B$_2$TaNbO$_8$ (#119)
functional: GGA-PBEsol
computed minimum direct band gap: 3.168 eV

MgZnSiO4 (C2/m), -1% uniaxial strain along [010]
functional: HSE06@PBE
computed electronic band gap: 5.34 eV

AlGaAsSb (#160)
functional: PET-OMat-S+D3(BJ) (machine-learned potential)
atomic volume: 25.7 Å³/atom

Ni$_3$PdGe$_2$Si$_2$ (#6)
functional: GGA-PBEsol
unit-cell parameter a: 5.383 angstrom
cell parameter along the b axis: 3.387 angstrom
c: 5.780 angstrom
calculated density: 7.625 g cm⁻³
nearest-neighbor distance averaged over all atoms: 2.335 angstrom
conventional-cell β: 90.09 °